First-principles data

We ran hybrid DFT (HSE06) on Au on Si's site in α-quartz SiO2 (P3221) (net spin 2 μB at charge +1 and 1 μB at charge 0) (remark: such barriers missed their lab check, and real ones can be far lower) and found that its classical hole capture barrier at charge 0 from the configuration coordinate diagram is 0.00 eV and its Marcus-theory energy barrier to hole capture, initial charge 0 is 0.00 eV.
We ran HISS on a Moᵢ center in 4H-SiC (No. 186) (total spin moment of 3 μB in the +3 charge state and 2 μB in the +2 charge state) (remark: the spin is unsure; such barriers missed their lab check, and real ones can be far lower) and found that its classical hole capture barrier at charge +2 from the configuration coordinate diagram is 0.04 eV and its Marcus-theory energy barrier to hole capture, initial charge +2 is 0.04 eV.
We ran DD-r2SCAN on a Cᵢ center in AlN (μ_tot(q = -1) = 1 μB, μ_tot(q = -2) = 0 μB, q = -1 in a metastable atomic configuration) (remark: such barriers missed their lab check, and real ones can be far lower) and found that its classical electron-capture energy barrier from the crossing of the configuration-coordinate curves, initial charge -1 is 0.15 eV and its Marcus electron-capture barrier, q = -1 is 0.15 eV.
When Sc on Ga's site next to a vacancy of N in wurtzite GaN (P63mc) (net spin 0 μB at charge +1 and 1 μB at charge 0) is calculated with HISS (remark: from an extrapolated curve; such barriers missed their lab check, and real ones can be far lower), the classical electron-capture energy barrier from the crossing of the configuration-coordinate curves, initial charge +1 is 0.03 eV.
We ran DFT (r2SCAN) on a Tiᵢ center in Si (total spin moment of 2 μB in the +2 charge state and 3 μB in the +1 charge state) (remark: one charge would lose its carrier to a band; this level is far from its measurements; such barriers missed their lab check, and real ones can be far lower) and found that its classical hole capture barrier at charge +1 from the configuration coordinate diagram is 0.12 eV and its Marcus-theory energy barrier to hole capture, initial charge +1 is 0.13 eV.
When Hf_In–v_O in monoclinic InGaZnO₄ (No. 10) (ordered cations, In-site coordination 6 O (2.19 Å mean) and O-site coordination 3 In + 1 Zn (2.12 Å mean), magnetic moment 1 μB at charge +2 and 0 μB at charge +1, metastable structure in charge state +2) is calculated with HISS (remark: one charge is never the lowest (negative U); the pair isn't bound at some charges; one vibration describes it poorly; such barriers missed their lab check, and real ones can be far lower), the classical electron-capture energy barrier from the crossing of the configuration-coordinate curves, initial charge +2 is 0.00 eV, the Marcus electron-capture barrier, q = +2 is 0.00 eV, the classical hole capture barrier at charge +1 from the configuration coordinate diagram is 0.55 eV and the Marcus-theory energy barrier to hole capture, initial charge +1 is 0.52 eV.
When a Bᵢ center in monoclinic HfO₂ (total spin moment of 0 μB in the +1 charge state and 1 μB in the 0 charge state) is calculated with hybrid DFT (HSE06) (remark: one charge is never the lowest (negative U); from an extrapolated curve; such barriers missed their lab check, and real ones can be far lower), the classical electron-capture energy barrier from the crossing of the configuration-coordinate curves, initial charge +1 is 0.02 eV and the Marcus electron-capture barrier, q = +1 is 0.05 eV.
We ran hybrid DFT (HSE06) on B on Si's site next to interstitial H in beta-Si3N4 (P63/m) (net spin 0 μB at charge 0 and 1 μB at charge -1, in a metastable form at charge 0) (remark: a lower electronic state was found; one charge is never the lowest (negative U); the carrier changes its orbital on the way; one vibration describes it poorly; from an extrapolated curve; such barriers missed their lab check, and real ones can be far lower) and found that its classical electron-capture energy barrier from the crossing of the configuration-coordinate curves, initial charge 0 is 0.43 eV.
We ran DFT (r2SCAN) on a Mg_Ga center in monoclinic Ga₂O₃ (Ga site surrounded by 6 O atoms averaging 2.00 Å away, m_tot(q = 0) = 1 μB, m_tot(q = -1) = 0 μB) (remark: the host also self-traps holes; this level is far from its measurements; from an extrapolated curve; such barriers missed their lab check, and real ones can be far lower) and found that its classical hole capture barrier at charge -1 from the configuration coordinate diagram is 0.02 eV and its Marcus-theory energy barrier to hole capture, initial charge -1 is 0.02 eV.
When a Ru_Al center in α-Al₂O₃ (No. 167) (total spin moment of 1 μB in the 0 charge state and 0 μB in the -1 charge state) is calculated with DFT (r2SCAN) (remark: from an extrapolated curve; such barriers missed their lab check, and real ones can be far lower), the classical hole capture barrier at charge -1 from the configuration coordinate diagram is 1.63 eV.
When a Sn_Zn center in zinc-blende ZnS (total spin moment of 0 μB in the +2 charge state and 1 μB in the +1 charge state) is calculated with DFT (r2SCAN) (remark: from an extrapolated curve; such barriers missed their lab check, and real ones can be far lower), the classical electron-capture energy barrier from the crossing of the configuration-coordinate curves, initial charge +2 is 0.43 eV.
We ran DD-r2SCAN on an Al_La center in hexagonal La₂O₃ (total spin moment of 0 μB in the 0 charge state and 1 μB in the -1 charge state) (remark: depends on the cell's size; from an extrapolated curve; such barriers missed their lab check, and real ones can be far lower) and found that its classical electron-capture energy barrier from the crossing of the configuration-coordinate curves, initial charge 0 is 0.02 eV and its Marcus electron-capture barrier, q = 0 is 0.02 eV.
When a Ru_Zr center in monoclinic ZrO₂ (total spin moment of 3 μB in the +1 charge state and 2 μB in the 0 charge state) is calculated with hybrid DFT (HSE06) (remark: the host also self-traps holes; such barriers missed their lab check, and real ones can be far lower), the classical hole capture barrier at charge 0 from the configuration coordinate diagram is 0.43 eV and the Marcus-theory energy barrier to hole capture, initial charge 0 is 0.35 eV.